Simulation summary

r2SCAN predicts that cubic AuCd₃ intermetallic in Pm3̄m has a magnetic moment per atom of 0.0 μB/atom.
r2SCAN gives cubic AgCr₂Se₄ (silver chromium selenide) in Fd3̄m a magnetic moment per atom of 0.8 μB/atom.
r2SCAN predicts that monoclinic Y₂IrGe (yttrium iridium germanide) in P2₁/m has a magnetic moment per atom of 0.0 μB/atom.
r2SCAN predicts that tetragonal SbSn₅Te₄ in I4/mmm has a magnetic moment per atom of 0.0 μB/atom.
r2SCAN predicts that hexagonal BFe₆Ge₂ in P6̄2m has a magnetic moment per atom of 1.5 μB/atom.
r2SCAN predicts that Ru2Al3 in P-3m1 has a magnetic moment per atom of 0.0 μB/atom.
r2SCAN predicts that epsilon-cobalt in P4₁32 has a magnetic moment per atom of 1.8 μB/atom. In experiments on Co (P63/mmc), the saturation moment per atom is 1.716 μB (saturation value at 0 K).
r²SCAN+rVV10 predicts that trigonal CHo₂N₂O₂ in P3̄m1 (remark: 4f moments left out) has a magnetic moment per atom of 0.0 μB/atom.
r²SCAN+rVV10 predicts that YScZn in P4/nmm has a magnetic moment per atom of 0.1 μB/atom.
r²SCAN+rVV10 gives rhombohedral Sb₁₆Se₃ in R3̄m a magnetic moment per atom of 0.0 μB/atom.
r2SCAN gives NdBO3 in P-1 (remark: 4f moments left out) a magnetic moment per atom of 0.0 μB/atom.
r2SCAN predicts that rhombohedral Sr₂Cd₁₅Sn₂ intermetallic in R3̄m has a magnetic moment per atom of 0.0 μB/atom.